At the the study of a defect in DD-RSH-CAM (on r2SCAN+rVV10's structures) level, a hydrogen interstitial defect (H_i) in tetragonal CuAgI2 [P-4m2] shows an EC − ED (DD-RSH-CAM) of 2.14 eV, a DD-RSH-CAM acceptor transition level of the defect relative to the valence band maximum of 1.60 eV and a deepest defect level from the nearest band edge (DD-RSH-CAM) of 1.60 eV.
At the DFT-PBEsol level, tetragonal Rh2ThP2 [P4/nmm] shows a mass per unit volume of 10.19 g/cm^3 and a N(EF) of 0.64 per eV per atom.